DFT results

We ran r2SCAN on Ti$_2$Pd$_2$Au (Cmcm) and found that its electron occupation of the 3d subshell per titanium atom is 2.8, its mean energy of the filled titanium 3d states measured from the Fermi level is -2.17 eV, its electron occupation of the 4d subshell per palladium atom is 9.2, its mean energy of the filled palladium 4d states measured from the Fermi level is -3.68 eV, its electron occupation of the 5d subshell per gold atom is 9.5 and its mean energy of the filled gold 5d states measured from the Fermi level is -5.36 eV.
We ran r2SCAN on Sr2PtZn3Ga4 (P-4m2) and found that its electron occupation of the 4p subshell per gallium atom is 2.9 and its mean energy of the filled gallium 4p states measured from the Fermi level is -2.65 eV.
When Sc$_2$MnRh$_9$ (P4/mmm) is calculated with r2SCAN, the electron occupation of the 3d subshell per scandium atom is 1.8, the mean energy of the filled scandium 3d states measured from the Fermi level is -2.51 eV, the electron occupation of the 3d subshell per manganese atom is 5.5, the mean energy of the filled manganese 3d states measured from the Fermi level is -2.85 eV, the electron occupation of the 4d subshell per rhodium atom is 8.3 and the mean energy of the filled rhodium 4d states measured from the Fermi level is -2.58 eV.
We ran r2SCAN on FePd$_2$Cu$_2$ (C2/m) and found that its electron occupation of the 3d subshell per iron atom is 6.5, its mean energy of the filled iron 3d states measured from the Fermi level is -3.72 eV, its electron occupation of the 4d subshell per palladium atom is 9.4, its mean energy of the filled palladium 4d states measured from the Fermi level is -3.24 eV, its electron occupation of the 3d subshell per copper atom is 9.8 and its mean energy of the filled copper 3d states measured from the Fermi level is -2.70 eV.
We ran r2SCAN on Fe$_2$Ni$_5$Cu (I4/mmm) and found that its electron occupation of the 3d subshell per iron atom is 6.6, its mean energy of the filled iron 3d states measured from the Fermi level is -3.77 eV, its electron occupation of the 3d subshell per nickel atom is 8.8, its mean energy of the filled nickel 3d states measured from the Fermi level is -2.37 eV, its electron occupation of the 3d subshell per copper atom is 9.7 and its mean energy of the filled copper 3d states measured from the Fermi level is -3.40 eV.
When CoGaIO6 (P-31c) is calculated with r2SCAN, the electron occupation of the 5p subshell per iodine atom is 1.5, the centroid of the occupied I 5p PDOS (E$_{VBM}$ = 0) is -7.57 eV, the electron occupation of the 2p subshell per oxygen atom is 4.9 and the centroid of the occupied O 2p PDOS (E$_{VBM}$ = 0) is -3.91 eV.
We ran r2SCAN on MnSc$_2$ZrS$_6$ (R3) and found that its electron occupation of the 3d subshell per manganese atom is 5.3, its centroid of the occupied Mn 3d PDOS (E$_{VBM}$ = 0) is -2.60 eV, its electron occupation of the 3d subshell per scandium atom is 1.6, its electron occupation of the 4d subshell per zirconium atom is 2.5, its electron occupation of the 3p subshell per sulfur atom is 4.8 and its centroid of the occupied S 3p PDOS (E$_{VBM}$ = 0) is -2.57 eV.
We ran r2SCAN on Cr2Pd9Te (P4/mmm) and found that its electron occupation of the 5p subshell per tellurium atom is 3.8 and its mean energy of the filled tellurium 5p states measured from the Fermi level is -5.32 eV.
When Rb$_2$IrTe$_3$O$_{12}$ (C2/m) is calculated with r2SCAN, the electron occupation of the 5p subshell per tellurium atom is 1.2, the centroid of the occupied Te 5p PDOS (E$_{VBM}$ = 0) is -7.42 eV, the electron occupation of the 2p subshell per oxygen atom is 4.9 and the centroid of the occupied O 2p PDOS (E$_{VBM}$ = 0) is -4.19 eV.
We ran r2SCAN on radium carbonate (Pnma) and found that its electron occupation of the 2p subshell per carbon atom is 1.4, its centroid of the occupied C 2p PDOS (E$_{VBM}$ = 0) is -5.57 eV, its electron occupation of the 2p subshell per oxygen atom is 4.9 and its centroid of the occupied O 2p PDOS (E$_{VBM}$ = 0) is -2.82 eV.
We ran r2SCAN on LaMgRhGe2 (I-4m2) and found that its electron occupation of the 4s subshell per germanium atom is 1.4, its mean energy of the filled germanium 4s states measured from the Fermi level is -8.76 eV, its electron occupation of the 4p subshell per germanium atom is 3.2 and its mean energy of the filled germanium 4p states measured from the Fermi level is -2.72 eV.
We ran r2SCAN on Pt3Pb2Se2 (Cmcm) and found that its electron occupation of the 4p subshell per selenium atom is 4.3 and its mean energy of the filled selenium 4p states measured from the Fermi level is -3.98 eV.
We ran r2SCAN on BaCuTe$_2$S$_4$ (I$\bar{4}$2m) and found that its electron occupation of the 5p subshell per barium atom is 6.0, its mean energy of the filled barium 5p states measured from the Fermi level is -12.87 eV, its electron occupation of the 3d subshell per copper atom is 9.7, its mean energy of the filled copper 3d states measured from the Fermi level is -1.88 eV, its electron occupation of the 5s subshell per tellurium atom is 1.9 and its mean energy of the filled tellurium 5s states measured from the Fermi level is -11.26 eV.
We ran r²SCAN+rVV10 on C26H29NO6 (P1) and found that its electron occupation of the 2p subshell per nitrogen atom is 3.1 and its centroid of the occupied N 2p PDOS (E$_{VBM}$ = 0) is -7.25 eV.
We ran r²SCAN+U on PbBiFeTiO$_6$ (Imm2) and found that its electron occupation of the 6s subshell per lead atom is 1.9, its centroid of the occupied Pb 6s PDOS (E$_{VBM}$ = 0) is -5.71 eV, its electron occupation of the 6p subshell per lead atom is 0.9, its centroid of the occupied Pb 6p PDOS (E$_{VBM}$ = 0) is -3.45 eV, its electron occupation of the 6s subshell per bismuth atom is 1.7 and its centroid of the occupied Bi 6s PDOS (E$_{VBM}$ = 0) is -8.88 eV.
We ran r2SCAN on LiMgScF$_6$ (P4$_2$nm) and found that its electron occupation of the 3d subshell per scandium atom is 1.0, its centroid of the occupied Sc 3d PDOS (E$_{VBM}$ = 0) is -2.17 eV, its electron occupation of the 2p subshell per fluorine atom is 5.7 and its centroid of the occupied F 2p PDOS (E$_{VBM}$ = 0) is -1.45 eV.
We ran r2SCAN on CdMnCr$_4$S$_8$ (F$\bar{4}$3m) and found that its electron occupation of the 3p subshell per sulfur atom is 4.8 and its centroid of the occupied S 3p PDOS (E$_{VBM}$ = 0) is -3.04 eV.
We ran r²SCAN+rVV10 on WMo$_2$Te$_4$Se$_2$ (P3m1) and found that its electron occupation of the 5d subshell per tungsten atom is 4.9, its centroid of the occupied W 5d PDOS (E$_{VBM}$ = 0) is -3.24 eV, its electron occupation of the 4d subshell per molybdenum atom is 5.5, its centroid of the occupied Mo 4d PDOS (E$_{VBM}$ = 0) is -2.25 eV, its electron occupation of the 5s subshell per tellurium atom is 1.8 and its centroid of the occupied Te 5s PDOS (E$_{VBM}$ = 0) is -11.28 eV.
We ran r2SCAN on LaGdCu2O2Te2 (P4mm) and found that its electron occupation of the 4f subshell per gadolinium atom is 7.1, its centroid of the occupied Gd 4f PDOS (E$_{VBM}$ = 0) is -5.39 eV, its electron occupation of the 3d subshell per copper atom is 9.9, its centroid of the occupied Cu 3d PDOS (E$_{VBM}$ = 0) is -2.49 eV, its electron occupation of the 2p subshell per oxygen atom is 4.8 and its centroid of the occupied O 2p PDOS (E$_{VBM}$ = 0) is -4.32 eV.
We ran r²SCAN+rVV10 on C$_{18}$H$_{15}$Cl$_3$O$_2$ (P$\bar{1}$) and found that its electron occupation of the 2p subshell per carbon atom is 2.7, its centroid of the occupied C 2p PDOS (E$_{VBM}$ = 0) is -4.70 eV, its electron occupation of the 1s subshell per hydrogen atom is 0.7, its centroid of the occupied H 1s PDOS (E$_{VBM}$ = 0) is -5.67 eV, its electron occupation of the 2p subshell per oxygen atom is 4.2 and its centroid of the occupied O 2p PDOS (E$_{VBM}$ = 0) is -5.31 eV.
When Cu6Hg3Sb4S12 (R3) is calculated with r2SCAN, the electron occupation of the 5p subshell per antimony atom is 2.6, the electron occupation of the 3p subshell per sulfur atom is 4.8 and the centroid of the occupied S 3p PDOS (E$_{VBM}$ = 0) is -4.10 eV.
When LaCuGa2Al4 (P4/mmm) is calculated with r2SCAN, the electron occupation of the 5d subshell per lanthanum atom is 2.2, the mean energy of the filled lanthanum 5d states measured from the Fermi level is -2.96 eV, the electron occupation of the 4f subshell per lanthanum atom is 0.2, the mean energy of the filled lanthanum 4f states measured from the Fermi level is -1.53 eV, the electron occupation of the 3d subshell per copper atom is 9.7 and the mean energy of the filled copper 3d states measured from the Fermi level is -4.53 eV.
We ran r2SCAN on NbZnBa2O6 (Fm-3m, #225) and found that its electron occupation of the 2p subshell per oxygen atom is 5.1 and its mean energy of the filled oxygen 2p states measured from the Fermi level is -1.81 eV.
We ran r2SCAN on Ba$_2$Pt$_4$SnAs$_3$ (P$\bar{4}$m2) and found that its electron occupation of the 5p subshell per barium atom is 6.0, its mean energy of the filled barium 5p states measured from the Fermi level is -13.25 eV, its electron occupation of the 5d subshell per platinum atom is 9.1, its mean energy of the filled platinum 5d states measured from the Fermi level is -3.37 eV, its electron occupation of the 5s subshell per tin atom is 1.6 and its mean energy of the filled tin 5s states measured from the Fermi level is -7.55 eV.
When RaSiO$_2$(OH)$_2$ (P2$_1$/c) is calculated with r2SCAN, the electron occupation of the 1s subshell per hydrogen atom is 0.3, the centroid of the occupied H 1s PDOS (E$_{VBM}$ = 0) is -6.81 eV, the electron occupation of the 3p subshell per silicon atom is 1.0, the centroid of the occupied Si 3p PDOS (E$_{VBM}$ = 0) is -3.85 eV, the electron occupation of the 2p subshell per oxygen atom is 5.2 and the centroid of the occupied O 2p PDOS (E$_{VBM}$ = 0) is -2.39 eV.
We ran r2SCAN on La2Fe5Co12 (R-3m) and found that its electron occupation of the 5d subshell per lanthanum atom is 2.6, its mean energy of the filled lanthanum 5d states measured from the Fermi level is -2.63 eV, its electron occupation of the 4f subshell per lanthanum atom is 0.2, its mean energy of the filled lanthanum 4f states measured from the Fermi level is -1.86 eV, its electron occupation of the 3d subshell per iron atom is 6.7 and its mean energy of the filled iron 3d states measured from the Fermi level is -2.90 eV.
When FrKAu$_2$ (Amm2) is calculated with r2SCAN, the electron occupation of the 3p subshell per potassium atom is 6.0, the centroid of the occupied K 3p PDOS (E$_{VBM}$ = 0) is -15.09 eV, the electron occupation of the 5d subshell per gold atom is 9.9 and the centroid of the occupied Au 5d PDOS (E$_{VBM}$ = 0) is -3.30 eV.
When Cs2GeCl5F (I4mm) is calculated with r²SCAN+rVV10, the electron occupation of the 5p subshell per cesium atom is 6.0, the centroid of the occupied Cs 5p PDOS (E$_{VBM}$ = 0) is -5.79 eV, the electron occupation of the 4s subshell per germanium atom is 1.0, the centroid of the occupied Ge 4s PDOS (E$_{VBM}$ = 0) is -8.73 eV, the electron occupation of the 4p subshell per germanium atom is 1.1 and the centroid of the occupied Ge 4p PDOS (E$_{VBM}$ = 0) is -3.87 eV.
When vanadium(III) oxyfluoride (P2$_1$/c) is calculated with r²SCAN+U, the electron occupation of the 3d subshell per vanadium atom is 3.0, the centroid of the occupied V 3d PDOS (E$_{VBM}$ = 0) is -2.15 eV, the electron occupation of the 2p subshell per oxygen atom is 5.0, the centroid of the occupied O 2p PDOS (E$_{VBM}$ = 0) is -4.01 eV, the electron occupation of the 2p subshell per fluorine atom is 5.6 and the centroid of the occupied F 2p PDOS (E$_{VBM}$ = 0) is -5.95 eV.
We ran r²SCAN+rVV10 on Na$_3$NpSn$_2$Te$_6$ (C2/m) and found that its electron occupation of the 5s subshell per tellurium atom is 1.7, its mean energy of the filled tellurium 5s states measured from the Fermi level is -10.72 eV, its electron occupation of the 5p subshell per tellurium atom is 4.6 and its mean energy of the filled tellurium 5p states measured from the Fermi level is -2.11 eV.
We ran r²SCAN+rVV10 on AgSe (Cmcm) and found that its electron occupation of the 4d subshell per silver atom is 9.8, its mean energy of the filled silver 4d states measured from the Fermi level is -3.83 eV, its electron occupation of the 4p subshell per selenium atom is 4.6 and its mean energy of the filled selenium 4p states measured from the Fermi level is -3.20 eV.
We ran r2SCAN on Y$_7$Pt$_2$Bi$_2$ (Imm2) and found that its electron occupation of the 6p subshell per bismuth atom is 3.9 and its mean energy of the filled bismuth 6p states measured from the Fermi level is -2.58 eV.